Computed values

ordered Ag₂Te₀.₅Se₂.₅ [#87] by WC -> density of states within about 0.2 eV of the Fermi energy 0.447 states/eV per atom